Computed values

compound  case  functional  remark  result
fluorine substituting for oxygen in amorphous indium zinc oxide with In:Zn = 1:5  charge +1, as a fluoride ion, with F bonded to Zn at 2.02 Å, Zn at 2.12 Å, Zn at 2.38 Å, Zn at 2.43 Å  r²SCAN  a learned potential made the glass  maximum harmonic wavenumber ν̃_max of the defect atoms, host held fixed 353 1/cm; Bader partial charge on that fluorine -0.81 e
O-site Cl dopant in amorphous InGaZnO (In/Ga/Zn = 10/1/1)  charge +1, as a chloride ion, with Cl bonded to Ga at 2.27 Å, Zn at 2.34 Å  r²SCAN  a learned potential made the glass  maximum harmonic wavenumber ν̃_max of the defect atoms, host held fixed 295 1/cm; Bader partial charge on that chlorine -0.63 e
substitutional F at the O site in amorphous InGaZnO$_{4}$ quenched at 3 K/ps  charge state +1, fluoride ion, F–In bond lengths 2.10 and 2.17 Å  r²SCAN  a learned potential made the glass  maximum harmonic wavenumber ν̃_max of the defect atoms, host held fixed 426 1/cm; Bader partial charge on that fluorine -0.78 e
interstitial chlorine in amorphous indium gallium oxide (In:Ga = 3:1)  charge -1, as a chloride ion, with Cl bonded to In at 2.54 Å, In at 2.60 Å, In at 2.90 Å  r²SCAN  a learned potential made the glass  maximum harmonic wavenumber ν̃_max of the defect atoms, host held fixed 278 1/cm; Bader partial charge on that chlorine -0.68 e
interstitial chlorine in amorphous indium gallium zinc oxide (In:Ga:Zn = 2:1:1)  charge -1, as a chloride ion, with Cl bonded to In at 2.62 Å, In at 2.65 Å, In at 2.77 Å, In at 2.96 Å, In at 2.97 Å  r²SCAN  a learned potential made the glass  maximum harmonic wavenumber ν̃_max of the defect atoms, host held fixed 294 1/cm; Bader partial charge on that chlorine -0.70 e
interstitial chlorine in amorphous gallium zinc oxide (Ga:Zn = 1:5)  charge -1, as a chloride ion, with Cl bonded to Zn at 2.38 Å, Zn at 2.42 Å, Zn at 2.57 Å, Zn at 2.74 Å  r²SCAN  a learned potential made the glass  maximum harmonic wavenumber ν̃_max of the defect atoms, host held fixed 251 1/cm; Bader partial charge on that chlorine -0.67 e
interstitial fluorine in amorphous indium gallium zinc oxide (In:Ga:Zn = 1:1:4)  q = -1, fluoride, d(F–Ga) = 2.05 Å, d(F–In) = 2.22 Å  r²SCAN  a learned potential made the glass  maximum harmonic wavenumber ν̃_max of the defect atoms, host held fixed 331 1/cm; Bader partial charge on that fluorine -0.81 e
interstitial fluorine in amorphous indium gallium zinc oxide (In:Ga:Zn = 1:2:1)  charge -1, as a fluoride ion, with F bonded to Ga at 1.97 Å, Zn at 2.11 Å, In at 2.45 Å  r²SCAN  a learned potential made the glass  maximum harmonic wavenumber ν̃_max of the defect atoms, host held fixed 386 1/cm; Bader partial charge on that fluorine -0.79 e